Crystal & Theory & Remark & Static dielectric constant \\
\hline
non-crystalline 57.1SiO₂·25.7B₂O₃·17.1Al₂O₃ & r²SCAN & a learned potential made the glass & 4.08 \\
non-crystalline Ge₁₄Sb₂₀Se₆₆ & r²SCAN & a learned potential made the glass & 15.1 \\
non-crystalline 67.5SiO₂·27.8B₂O₃·4.6K₂O & r²SCAN & a learned potential made the glass & 4.29 \\
non-crystalline 21.5Ta₂O₅·41.6ZrO₂·12.8Y₂O₃·24.2HfO₂ & r²SCAN & a learned potential made the glass & 20.3 \\
non-crystalline 50ZrO₂·33TiO₂·17SiO₂ & r²SCAN & a learned potential made the glass & 19.0 \\
amorphous Sb29Ge23S39Te9 & r²SCAN & a learned potential made the glass & 20.9 \\
non-crystalline Si₂₀C₂₃N₁₅H₄₂ (at.%, ρ = 2.481 g/cm³) & r²SCAN & a learned potential made the glass & 6.39 \\
non-crystalline 28.2Al₂O₃·41SiO₂·30.8MgO & r²SCAN & a learned potential made the glass & 7.44 \\
non-crystalline Ge₂₁Si₃₉Se₄₀ & r²SCAN & a learned potential made the glass & 11.9 \\
amorphous Ge30Te50S20 & r²SCAN & a learned potential made the glass & 20.5 \\
amorphous Zn68Sn20Hf12 oxide & r²SCAN & a learned potential made the glass & 15.7 \\
non-crystalline Si₆₃H₃₇ (at.%, ρ = 2.067 g/cm³) & r²SCAN & a learned potential made the glass & 11.2 \\